VASP (PBEsol, Makov-Payne) gives three-coordinated O vacancy next to the Sr dopant in the polar phase of HfO2 (Δμ(O) = −4.5 eV) (remark: Fermi level 2 eV below the conduction edge) a formation energy (E_form) of 1.70 eV.